First-principles data

crystal	symmetry	case	method	remark	isotropic component of the ⁵⁷Fe A tensor [MHz]	axial component T of the ⁵⁷Fe hyperfine tensor (A∥ = a_iso + 2T) [MHz]
gallium(III) nitride	-	(Fe_Ga–Cd_Ga) defect complex, charge 0, spin 2, about C1 symmetry, nucleus: Fe with 4 N at 1.85 to 1.96 Å, part of the defect and with the most spin	PBEsol on HSE06 geometries	transition-metal guests' couplings missed their lab check; the orbital term is left out, and may be large	-11.3	3.03
rutile germania	P42/mnm	Fe_Ge, charge 0, spin 1, about D2h symmetry, nucleus: Fe with 6 O at 1.87 to 1.88 Å, part of the defect and with the most spin	DD-PBE0 on HSE06 geometries	transition-metal guests' couplings missed their lab check; the orbital term is left out, and may be large	-15.9	11.8
zinc-blende SiGe	F-43m	Fe on Si's site, an ordered alloy, charge -1, spin 5/2, about Td symmetry, nucleus: Fe with 4 Ge at 2.43 Å, part of the defect and with the most spin	DD-PBE0 on HSE06 geometries	transition-metal guests' couplings missed their lab check; the ground state is unsure; the orbital term is left out, and may be large	-4.39	0.00